When a Sc-on-Cu substitution in CuAl2 (copper dialuminide) (No. 140) (rich limits from the elemental reference phases or the onset of spontaneous vacancy formation, neglecting secondary compound phases) is calculated with PBEsol on r²SCAN geometries (remark: not checked against measurements), the defect formation energy of dissolved Sc, Cu-rich chemical potentials, bulk Sc reference is 1.57 eV and the defect formation energy of dissolved Sc, Al-rich chemical potentials, bulk Sc reference is 1.05 eV. When the band of the antisymmetric Hf-O stretch of OH bonded to two Hf (one mode per cell) at the reacting site after the step O-H* + O-MoO2Cl* → (O)2MoO2* + HCl (earlier: MoO2Cl2 binds at O-H and loses Cl as HCl) on hydroxylated (001) surface of monoclinic HfO2 with 7.6 bridging OH groups per nm² (1.1 nm² per periodic cell) is calculated with r²SCAN+rVV10 (remark: the product may have lower forms; less sure, as it couples to atoms that were held), the relative weight of the specified vibration in the band is 79 %. We ran LC-ωPBE-D3(BJ)/SMD//B3LYP-D4 on the aqueous oxidation of the Si-H bond of Si(CH3)3-H (a cluster model of hydrogen-rich SiC or SiCO) by H2O2 (3 additional explicit water molecules, 1 M etchant, single-step oxidation) (remark: this method missed its lab check; the change with temperature is unreliable; B3LYP-D4 and ωB97M-V disagree, so the saddle may be misplaced) and found that its log₁₀(k_TST/s⁻¹) per bond (80 °C, [etchant] = 1 M) is -16.1. When an ordered monolayer of the carboxylic acid C7H5F9O2 (R-COOH → RCOO* + ½ H2, R = 1H,1H,2H,2H-perfluorohexyl) on clean platinum (111) surface (coverage 3 molecules nm⁻², 1 per surface cell) is calculated with optB88-vdW on rev-vdW-DF2 geometries (remark: this kind of calculation missed its lab check; such changes were mostly too negative; noisy by about 0.05 eV), the ΔΦ is -0.04 eV. When the reaction MoOCl4* → MoOCl3* + Cl* on Si-terminated tetragonal MoSi2(112) precovered with 6.5 Cl per nm² (1.24 nm² cell) is calculated with harmonic transition-state theory on RPBE//rev-vdW-DF2 (remark: the saddle has no imaginary mode on a rigid slab; the surface itself rearranges; the layer rearranges into a higher form than its reference, and a lower one may exist; may include a further rebuilding of the surface; any barrier to entering the layer is left out; may be too fast, as any rise to the separated fragments isn't counted), the log10 of the reactive sticking probability at 300 °C, assuming no blocking by the layer is -29.4. When a C atom (in CH3; bonded to 3 H, and to Zn of the surface; one of 2 alike) of the adsorbed product of the step AlMe2* → AlMe* + Me* (earlier: AlMe3 monomer dissociates at its bond to Me) on bare wurtzite ZnO(10-10) (coverage 0.75 per nm²) is calculated with PBEsol ΔSCF on r²SCAN+rVV10 geometries (remark: not checked against measurements; the product may have lower forms), the chemical shift of the carbon 1s binding energy relative to carbon bound to 3 H and Al in vapour-phase trimethylaluminium is -1.65 eV. We ran GGA-PBEsol on Pt on Al's site in wurtzite AlN (P63mc) (charge +1, 2 unpaired electrons) (remark: its small supercell probably lowers the symmetry) and found that its Pt-N bond length (3 nearest N atoms) is 2.04 Å, its harmonic platinum–nitrogen stretch constant for the 3 closest nitrogen atoms is 7.4 eV/Å², its 4th shortest Pt–N interatomic distance is 2.04 Å and its Pt–N stretching force constant for the 4th nearest N atom is 9.9 eV/Å². When an In atom (bonded to 6 O; 3.36 Å from the defect) at an O vacancy holding one H (charge -1; as H on metal; the missing O was bonded to 2 In and 1 Ga; nearest metals In at 2.0 Å, In at 2.1 Å, Ga at 2.1 Å, Zn at 2.7 Å and Zn at 3.2 Å) in amorphous 2:1:1 indium-gallium-zinc oxide is calculated with HSE06 on r²SCAN geometries (remark: such values missed their lab check, which had only other elements; a learned potential made the glass; it may ionize in a larger cell; metals trap two of the electrons, and in HSE06 such forms are almost never as stable as charge +1), the QCC C_Q for In-115 is -274 MHz. When the etch step (*O)SiF3 + FNO(g) → *ONO + SiF4(g) (FNO breaking the last Si-O back bond; once the site has reacted with 1 HF) on geminal-silanol-terminated α-quartz SiO2(0001) (9.7 OH nm⁻²) (A_cell = 1.44 nm²) is calculated with HSE06-D3(BJ)//r²SCAN+rVV10 with a ωB97M-V cluster correction (remark: not checked against measurements; a better way to the gas may need less), the desorption energy E_des of the volatile product is 0.42 eV. We ran rev-vdW-DF2 on the reaction Ru(cymene)(tmm)* → Ru(cymene)* + tmm* on Ru(0001) precovered with 5.0 H per nm² (1.59 nm² cell, cymene: p-cymene, tmm: trimethylenemethane) (remark: this method missed its lab check on clean surfaces' barriers; the search may have missed a lower arrangement of the layer; any barrier to entering the layer is left out; DFT didn't follow the whole path) and found that its energy of the activated complex relative to the reactant in the gas phase is -0.72 eV. When a (111) superlattice of rock-salt MgO and ZnO (1 and 1 cation planes in turn, stress-free, space group R-3m) is calculated with G0W0@PBEsol on r²SCAN+rVV10 geometries (remark: not checked against measurements), the calculated Eg is 4.94 eV. When an O atom (bonded to 2 In and 1 Ga; 3.78 Å from the defect) at interstitial H (charge -1; as a hydroxyl; nearest metals Ga at 2.3 Å, Zn at 2.6 Å, Ga at 2.6 Å, In at 2.8 Å and Zn at 2.9 Å) in amorphous 1:4:1 indium-gallium-zinc oxide is calculated with LAK on r²SCAN geometries (remark: such values missed their lab check; a learned potential made the glass; metals trap two of the electrons, and in HSE06 such forms are almost never as stable as charge +1; includes a lasting rearrangement of the glass), the C_Q(¹⁷O) is 4.42 MHz. When a surface Y atom (bonded to 4 O and 2 F, and to Cl of the adsorbate; 0.9 Å below the adsorbate-free surface's top heavy atom) beside reacted SiMe3Cl (split into C3H9Si (on O) and Cl (on Y)) on fluorinated (111) face of bixbyite-structured Y2O3 carrying 3.1 bridging fluorine atoms per square nanometer (adsorbed at a surface density of 0.52 × 10¹⁴ per cm²) is calculated with PBEsol ΔSCF on r²SCAN+rVV10 geometries (remark: its lab check passed, but had no case like this; its calibration, in a metal, may not carry over; other products may be lower; less sure for a transition metal in a compound), the binding energy Eb of the yttrium 3d5/2 level with respect to the vacuum level of the surface without adsorbates (calibrated to one measured line) is 161.50 eV. When the reaction H(g) + CH3* → CH2* + H2(g) (abstraction by a radical) at a surface Si atom on otherwise H-covered (0001) surface of 4H-SiC (adjacent Si-H group, surface supercell of 0.98 nm²) is calculated with rev-vdW-DF2//r²SCAN+rVV10 (remark: r2SCAN+rVV10 missed its lab check on barriers), the activation barrier from the adsorbed state is 0.25 eV, the ΔETS with reactants at infinite separation as reference is 0.17 eV, the energy barrier of the reverse surface reaction, from adsorbed products is 0.44 eV and the overall activation energy, largest rise from any state to a later one, with desorption included is 0.25 eV. We ran transition-state theory on HSE06-D3(BJ)//r²SCAN+rVV10 on the reaction O-H* + Si2H6 → O-SiH3* + SiH4 (first ligand exchange) on amorphous InGaZnO4 with 6.9 OH per nm² (1.16 nm² cell) (remark: r2SCAN+rVV10 missed its lab check on barriers; one patch of a glass that a learned potential made) and found that its log10 of the reaction rate per free site (s⁻¹) from the gas phase at 1 Torr and 100 °C is -4.4, its log10 of the reaction rate per free site (s⁻¹) from the gas phase at 1 Torr and 200 °C is -3.2, its log10 of the reaction rate per free site (s⁻¹) from the gas phase at 1 Torr and 300 °C is -2.4, its log10 of the reaction rate per free site (s⁻¹) from the gas phase at 1 Torr and 400 °C is -1.9, its log10 surface reaction rate constant (s⁻¹, from the adsorbed state, 100 °C) is -1.2 and its log10 surface reaction rate constant (s⁻¹, from the adsorbed state, 200 °C) is 1.6. When an added chlorine atom in amorphous Ti35Al15N50 (arithmetic mean over the sampled cells, lowest-energy position) is calculated with r²SCAN (remark: a most stable site has a host atom moved to another place, and a lower one may have been missed; a learned potential made the glass), the Cl–host nearest-neighbor distance is 2.39 Å and the nearest-neighbour count of Cl is 5.7. We ran r²SCAN on an O atom (neighbours Ga at 1.83 Å (which has 4 O), Ga at 1.88 Å (4 O), Ga at 2.02 Å (4 O); H at 2.23 Å; 2.1 Å from the defect) at an O vacancy holding one H (charge +1; as H on metal; the missing O was bonded to 3 Ga; nearest metals Ga at 1.7 Å, Ga at 1.9 Å, Ga at 2.3 Å, Ga at 3.0 Å and Ga at 3.7 Å) in glassy Ga2O3 (remark: not checked against measurements; a learned potential made the glass; without the cell's charged background, about 0.2 eV higher per unit of positive charge; with the core hole its sign may differ) and found that its O 1s BE shift (initial state only) vs. mean O BE of the defect-free film is 0.32 eV and its initial-state ΔBE(O 1s) vs. the same atom without the defect is 0.87 eV. When Al on Zr's site next to interstitial F in monoclinic ZrO2 (P21/c) (charge -1, spin 1/2, about C1 symmetry, nucleus: Zr with 7 O at 2.09 to 2.29 Å and 1 F at 2.15 Å, 2.21 Å from the atom with the most spin) is calculated with r²SCAN on HSE06 geometries (remark: this charge is never the stable one; the isotropic part lacks core polarization; in a test radical the isotropic part was over 25% off the all-electron value), the anisotropic component (A∥ − A_iso)/2 of the ⁹¹Zr hyperfine tensor is 0.74 MHz. When aqueous Si-Ge scission with HF2⁻ as the etching species (SiH2(OH)-Ge(SiH3)3 cluster for SiGe) (3 added explicit waters, c(etchant) = 1 mol/L, along the associative path) is calculated with ωB97M-V/SMD//B3LYP-D4 (remark: this method missed its lab check; the change with temperature is unreliable; rough, as its top isn't a saddle; ωB97M-V's barriers for Ge and SiGe are far above those from measured etch rates), the ΔG‡(80 °C, largest rise from reactants or any earlier minimum) is 45.7 kJ mol⁻¹ and the log₁₀(k_TST/s⁻¹) per bond (80 °C, [etchant] = 1 M) is 6.1. When La:ZrO2 in the antipolar Pbca phase, 6.25 cation% La, with compensating V_O on 1.56% of O sites (in-plane lattice fixed to the polar phase's (001) plane at -2% biaxial strain, most stable orientation of this phase, one Zr30La2O63 special quasirandom structure) is calculated with HSE06 on r²SCAN+rVV10 geometries (remark: not checked against measurements), the highest occupied state relative to that of the polar Pca2_1 film (anion alignment) is -0.09 eV and the E_CBM − E_CBM(polar Pca21 film), aligned at the anions is -0.05 eV. When the reaction Al(NMe3)* + 3 F* → Al vacancy + AlF3(NMe3)(g) at a top Al atom (originally bonded to 5 F) on 5-coordinate surface site on α-AlF3(01-12) (1.92 nm² slab cell) is calculated with rev-vdW-DF2//r²SCAN+rVV10 (remark: not checked against measurements), the E_des(etch product) is 4.46 eV. When the reaction Ge-S + HBr → Ge-Br + H-S of one molecule with one Ge-S bond in GeS2 with an amorphous structure (site selected for a low-lying product state, Ge–S distance 2.14 Å, first shell of 3 S for the attacked Ge and 2 Ge for the leaving S, Ge–S–Ge = 104°) is calculated with r²SCAN+rVV10 (remark: this method missed its lab check on reaction energies; a learned potential made the glass; the molecule splits at another bond first; the attacked bond doesn't fully break), the Gibbs free energy of reaction at 25 °C with each gas at 1 bar is -0.56 eV, the Gibbs free energy of reaction at 400 °C with each gas at 1 bar is 0.02 eV and the Gibbs free energy of reaction at 900 °C with each gas at 1 bar is 0.75 eV. We ran r²SCAN on an In atom (bonded to 6 O; 3.49 Å from the defect) at an O vacancy with one H 2.0 Å away (charge -1; as H on metal; the missing O was bonded to 1 In, 1 Ga and 1 Zn; the metals nearest to the vacant site are Zn at 1.6 Å, Ga at 1.7 Å, In at 2.3 Å, Zn at 3.4 Å and In at 3.4 Å) in amorphous 5:1:6 indium-gallium-zinc oxide (remark: such values missed their lab check, which had only other elements; a learned potential made the glass; it may ionize in a larger cell; metals trap two of the electrons, and in HSE06 such forms are almost never as stable as charge +1) and found that its QCC C_Q for In-115 is 236 MHz and its quadrupole asymmetry parameter η is 0.47. When vacancy-mediated migration of Be in NiSi2 (nickel disilicide) (No. 225) (substituting for Si, as a complex with a vacant Si site) is calculated with PBEsol on r²SCAN geometries (remark: not checked against measurements; an upper bound; activation energies built on it missed their lab check), the migration energy for three-dimensional diffusion is 1.41 eV and the maximum saddle-point energy of the dopant-moving jumps, with the lowest dopant–vacancy pair as zero is 1.34 eV.